Calculated properties

At the PBEsol+D3(BJ) level, CuCsBr2 (P4/nmm) shows a hole conductivity effective mass (directional harmonic mean) of 1.076 mₑ, a stiffness matrix element C11 of 41.07 GPa, a stiffness matrix element C12 of 38.00 GPa, a stiffness matrix element C13 of 10.25 GPa and a stiffness matrix element C33 of 58.77 GPa.
According to EV93, AlLaF6 (Fm-3m) (under uniaxial strain of +1% in the [110] direction) (remark: doubtful) has a hole conductivity effective mass (directional harmonic mean) of 5.818 mₑ.